1. monoclinic Mg2Pt3O8 (magnesium platinum oxide) (C2/m), H(i): hybrid DFT (HSE06) transition level above valence band (+1/0) 1.97 eV, transition level below conduction band (+1/0) 1.07 eV, transition level above valence band (0/-1) 2.52 eV, transition level below conduction band (0/-1) 0.52 eV
2. tetragonal GaAlSb2 (gallium aluminum antimonide) (P-4m2), Sb(i), in the growth that favours it most: r²SCAN+rVV10 with HSE06 band edges (remark: further charges may be stable) formation energy with Fermi level in mid gap 3.12 eV
3. EuBi2O4I (P4/mmm), (001) surface, ending in half a plane of I over Bi, from the bulk band edges: DFT (r2SCAN) ionization energy 6.81 eV
4. HoPdBi (F-43m), Sn on Bi's site, in the growth that favours it most: r²SCAN with HSE06 band edges (remark: Its formation energy is below zero at every Fermi level, so either the crystal takes up this defect in bulk, or a competing phase that would limit it isn't listed) formation energy with Fermi level in mid gap -0.36 eV
5. orthorhombic BaAl4O7 (barium aluminum oxide) (Pmn21), O(i): hybrid DFT (HSE06) transition level above valence band (+1/0) 0.80 eV, transition level below conduction band (+1/0) 5.26 eV, transition level above valence band (0/-2) 2.63 eV, transition level below conduction band (0/-2) 3.43 eV
6. rhombohedral Mg3VBr8 (magnesium vanadium bromide) (R-3m): r²SCAN+U+rVV10 layer strain when freed 0.0 %, layer spacing in the crystal 6.26 Å, shortest contact between layers 3.94 Å
7. polar orthorhombic hafnium(IV) oxide (Pca21), Sc(Hf)–Mg(Hf): hybrid DFT (HSE06) (remark: the host may rearrange around Mg_Hf(0)) binding energy (positive if they attract) (between neutral defects) 0.98 eV
8. MgCoBO4 (Pnma), O vacancy, site 4c at 0.05 0.25 0.74, in the growth that favours it most: r²SCAN with HSE06 band edges (remark: further charges may be stable) formation energy with Fermi level in mid gap 2.47 eV
9. rhombohedral MgTi2(PO4)3 (11-26) (R-3c), terminated by O over O and 4 O: DFT (r2SCAN) surface energy 0.81 J/m²
10. tetragonal AgCd2AlO4 (silver cadmium aluminum oxide) (I-42m), V(Cd): r²SCAN with HSE06 band edges (remark: further charges may be stable) unpaired electrons (charge -1) 1, unpaired electrons (charge -2) 0.00
11. benitoite-type KMgP3O9, V(O), site 12l at 0.07 0.41 0.12: r²SCAN with HSE06 band edges (remark: further charges may be stable) transition level above valence band (+2/+1) 1.34 eV, transition level below conduction band (+2/+1) 5.67 eV, transition level above valence band (+1/0) 1.72 eV, transition level below conduction band (+1/0) 5.30 eV
12. spinel MnRh2O4 (100), terminated by half a layer of Mn over 2 O: r²SCAN+U mean surface energy 1.74 J/m², filled surface states above valence top 0.56 eV, empty surface states below conduction bottom 0.30 eV, mean tensile surface stress averaged over directions -0.1 N/m
13. α-LiAlSi2O6, Ni(Li), in the growth that favours it most: r²SCAN with HSE06 band edges (remark: further charges may be stable) formation energy with Fermi level at valence band top (charge -3) 20.86 eV
14. hexagonal LiMg4Os2H13 (lithium magnesium osmium hydride) (P63/mmc), (10-10) slab, terminated by half a layer of Mg4H6 over 4 H, from the bulk band edges: DFT (r2SCAN) ionization energy 5.12 eV
15. monoclinic BaGaSbO5 (10-2) (C2/c), terminated by 2 O over BaGaSbO, from the bulk band edges: DFT (r2SCAN) electron affinity 3.44 eV
16. wurtzite ZnO (P63mc), P on O's site: hybrid DFT (HSE06) emission width at 300 K (hole capture at charge -1) 0.48 eV